Calculated properties

Compound	Symmetry	Theory	Result
BeHgSn₂As₄	I4̄2m	MACE-MPA-0 (machine-learned potential)	E_form -0.1 eV/atom
Sr2ZnCuAs2	P-6m2	PET-MAD-S 1.6 (machine-learned potential)	volume per atom 23 Å3/atom